Simulation summary

| formula | functional | formation energy [eV per atom] |
|---|---|---|
| zincblende TcN | PBE | 0.05 |